Computed values

Q: What does r2SCAN+rVV10 give for MeSO3H adsorbed on bare monoclinic WO3(001) (coverage 0.92 per nm², intact)?
A: The E_def,surf is 0.30 eV, the adsorbate distortion energy is 0.21 eV, the interaction term of the adsorption energy, with adsorbate and surface in their deformed geometries is -1.98 eV and the non-local dispersion part of the adsorption energy is -0.38 eV.

Q: What does r2SCAN+rVV10 give for N adatom on a bare NiAl(110) slab (surface coverage 1.08 /nm²) (remark: a bond of the surface opens)?
A: The E_def,surf is 0.58 eV, the interaction term of the adsorption energy, with adsorbate and surface in their deformed geometries is -5.90 eV, the non-local dispersion part of the adsorption energy is -0.11 eV, the adsorption ΔZPE is 0.09 eV and the highest harmonic ν̃ of the adsorbate is 670 1/cm.

Q: What does r2SCAN+rVV10 give for Hf(NMe2)4 adsorbed on a free monolayer of h-BN (molecularly adsorbed at 0.74 per nm²)?
A: The E_def,surf is 0.01 eV, the adsorbate distortion energy is 0.17 eV, the interaction term of the adsorption energy, with adsorbate and surface in their deformed geometries is -0.82 eV and the non-local dispersion part of the adsorption energy is -0.57 eV.

Q: What does r2SCAN+rVV10 give for SiH2(NHtBu)2 adsorbed on bare monoclinic HfO2(-111) (molecularly adsorbed at 0.76 per nm²) (remark: at best metastable, as a reacted form is lower in r2SCAN+rVV10)?
A: The E_def,surf is 0.62 eV, the adsorbate distortion energy is 2.23 eV, the interaction term of the adsorption energy, with adsorbate and surface in their deformed geometries is -5.34 eV and the non-local dispersion part of the adsorption energy is -0.89 eV.

Q: What does r2SCAN+rVV10 give for the AlN(10-10) surface bearing one NH2 per topmost Al and one H per topmost N plus adsorbed atomic fluorine (surface coverage 1.08 /nm²)?
A: The E_def,surf is 3.87 eV, the interaction term of the adsorption energy, with adsorbate and surface in their deformed geometries is -6.53 eV, the non-local dispersion part of the adsorption energy is -0.09 eV, the adsorption ΔZPE is 0.06 eV and the highest harmonic ν̃ of the adsorbate is 642 1/cm.

Task: estimate the r2SCAN+rVV10 result for WF6 adsorbed on bare Ge(100), with buckled dimers (p(2×2)) (coverage 0.78 per nm², intact) (remark: partly dissociated, with a bond stretched by over 18%).
Answer: E_def,surf 0.42 eV, adsorbate distortion energy 2.88 eV, interaction term of the adsorption energy, with adsorbate and surface in their deformed geometries -4.02 eV and non-local dispersion part of the adsorption energy -0.30 eV

Task: estimate the r2SCAN+rVV10 result for HfI4/Mo(110), clean surface (molecularly adsorbed at 0.89 per nm²) (remark: partly dissociated, with a bond stretched by over 18%).
Answer: E_def,surf 0.30 eV, adsorbate distortion energy 3.90 eV, interaction term of the adsorption energy, with adsorbate and surface in their deformed geometries -9.87 eV, non-local dispersion part of the adsorption energy -1.21 eV, adsorption ΔZPE 0.01 eV and highest harmonic ν̃ of the adsorbate 221 1/cm

Q: What does r2SCAN+rVV10 give for O2 on an a-InGaZnO4 surface with an OH density of 6.9 nm⁻² (molecularly adsorbed at 0.86 per nm²) (remark: one small patch, and a learned potential made the glass; the surface is metastable, as it has a lower form)?
A: The E_def,surf is 0.01 eV, the adsorbate distortion energy is 0.00 eV, the interaction term of the adsorption energy, with adsorbate and surface in their deformed geometries is -0.25 eV, the non-local dispersion part of the adsorption energy is -0.16 eV, the adsorption ΔZPE is 0.02 eV and the highest harmonic ν̃ of the adsorbate is 1594 1/cm.